First-principles data

## gaseous Hf(NH2)2, name: diamidohafnium
ωB97M-V//ωB97X-D3(BJ) results
remark: the spin-orbit correction may lower a closed shell slightly too much
Hf 6s AO contribution to the ionized MO (vertical ionization): 63 %
Hf 5d AO contribution to the ionized MO (vertical ionization): 28 %
proportion of the orbital losing an electron on vertical ionization that is not described by the free atoms' occupied shells: 5 %
RMS radius of the vertically ionized orbital: 1.9 Å

## Si(111):H (1 H per top Si) + 0.9 HCl/nm², recoil ejection of SiCl from the surface, kick along the outward normal to the group SiCl as a whole, which has 3 Si-Si bonds to the surface and whose Si lies 2.24 Å below the highest atom, 1.15 nm² cell at 0 K, one trajectory after a recoil of 9.623 eV
r²SCAN molecular dynamics results
outward normal displacement Δz of SiCl at 9.68 fs: 0.51 Å
outward normal displacement Δz of SiCl at 20.16 fs: 1.02 Å
outward normal displacement Δz of SiCl at 33.91 fs: 1.56 Å
outward normal displacement Δz of SiCl at 49.29 fs: 2.04 Å
outward normal displacement Δz of SiCl at 69.09 fs: 2.55 Å
outward normal displacement Δz of SiCl at 93.29 fs: 3.02 Å

## amorphous InGaZnO4 of low density (5.53 g/cm³), In atom (bonded to 4 O and 1 H; to 5 O without the defect; 1.90 Å from the defect) at an O vacancy holding one H (charge -1; as H on metal; the missing O was bonded to 1 In and 2 Ga; nearest metals Ga at 1.6 Å, In at 2.1 Å, Ga at 2.5 Å, Zn at 3.4 Å and In at 3.5 Å)
r²SCAN results
remark: such values missed their lab check, which had only other elements; a learned potential made the glass; metals trap two of the electrons, and in HSE06 such forms are almost never as stable as charge +1; includes a lasting rearrangement of the glass
¹¹⁵In quadrupolar coupling constant C_Q: 186 MHz
EFG asymmetry parameter η: 0.76

## a-C:H with 36 at.% H (modeled as C96H54), reaction C=C + H2O → C(OH)-CH of one molecule with one C=C bond, at one 1.34 Å bond picked for a low transition state, with the attacked C bonded to 3 C, and the double bond's other C to 1 H and 2 C at angles of 116° and 128° to the bond, in the product
r²SCAN+rVV10 results
remark: the glass is a bond-switching model
net atomic charge on the attacked C (Bader): 0.49 e
Bader charge of the double bond's other C: -0.01 e
partial charge (Bader) on the molecule's O: -1.14 e
Bader charge q(H) of the transferred atom: 0.02 e